Calculated properties

formula, system, theory, shortest Ag-Cu distance [Å], Bader charge of the Ag solute [e], "expansion normal to the boundary, relative to the clean one [Å]"
Ag at the [1-10]-tilt Σ11 (113) symmetric grain boundary in fcc Cu, "substitutional (Cu replaced), solute loading 3.14 atoms per nm²", r2SCAN, 2.58, -0.15, 0.12